Simulation summary

Task: estimate the r²SCAN result for monoclinic Ru₃BaO₉ (P2₁/m, no. 11).
Answer: maximum local moment m_max 0.98 μ_B, magnetisation μ0M 0.00 T and spin polarization ratio at the Fermi energy (absolute value) 0.00 %

Q: What does r²SCAN+U give for rhombohedral Fe₂MgCu₃O₈ (R3̄m, no. 166)?
A: The maximum local moment m_max is 3.71 μ_B, the magnetisation μ0M is 0.41 T, the spin polarization ratio at the Fermi energy (absolute value) is 100 % and the energy change from FM to the most stable non-FM ordering is -188 meV per magnetic atom.

Task: estimate the r²SCAN+rVV10 result for tetragonal In₇MnAs₈S₃₂ (I4̄, no. 82) (remark: the magnetic order is undecided).
Answer: maximum local moment m_max 3.55 μ_B, magnetisation μ0M 0.04 T and energy change from FM to the most stable non-FM ordering 0.0 meV per magnetic atom

Q: What does r²SCAN give for orthorhombic Cr₂LaB₆ (Immm, no. 71)?
A: The maximum local moment m_max is 1.23 μ_B, the magnetisation μ0M is 0.00 T and the spin polarization ratio at the Fermi energy (absolute value) is 0.00 %.

Task: estimate the r²SCAN+U+rVV10 result for tetragonal V₅Cs₂O₁₃ (I4mm, no. 107).
Answer: maximum local moment m_max 0.60 μ_B, magnetisation μ0M 0.00 T and energy change from FM to the most stable non-FM ordering -6 meV per magnetic atom

Q: What does r²SCAN+U give for Sr2CoCrO6 (Cm)?
A: The maximum local moment m_max is 2.83 μ_B, the magnetisation μ0M is 0.00 T and the energy change from FM to the most stable non-FM ordering is -19 meV per magnetic atom.

Task: estimate the r²SCAN result for orthorhombic CoY₃ (Pnma, no. 62).
Answer: maximum local moment m_max 0.99 μ_B, magnetisation μ0M 0.00 T, spin polarization ratio at the Fermi energy (absolute value) 0.00 % and energy change from FM to the most stable non-FM ordering -19 meV per magnetic atom

Task: estimate the r²SCAN+rVV10 result for monoclinic Sn₄Nd₂La₃ (P2₁/c, no. 14) (remark: 4f moments left out; the magnetic order is undecided).
Answer: maximum local moment m_max 0.11 μ_B, magnetisation μ0M 0.03 T and spin polarization ratio at the Fermi energy (absolute value) 23 %